DFT results

According to LDA, O6Pb2SnZr (space group #123) has a volume of 13.4 Å³ per atom. According to Stillinger-Weber (force field), Cd4Te2SSe (space group Cm) has a volume of 29.9 Å³ per atom. At the PET-OMat-S (machine-learned potential) level, AsLiMn (space group #129) (remark: not the ground state) shows a volume of 14.2 Å³ per atom. According to r²SCAN, PdInSn (space group R3m) has a volume of 21.7 Å³ per atom. According to LDA, AgF6V (space group #148) has a volume of 12.5 Å³ per atom. According to r²SCAN, PdPt (space group #65) has a volume of 15.3 Å³ per atom. At the MACE-MPA-0 (machine-learned potential) level, AgCu3Pd2 (space group #123) shows a volume of 14.2 Å³ per atom. At the SOGGA level, Se4SnTa2 (space group #44) shows a volume of 22.5 Å³ per atom.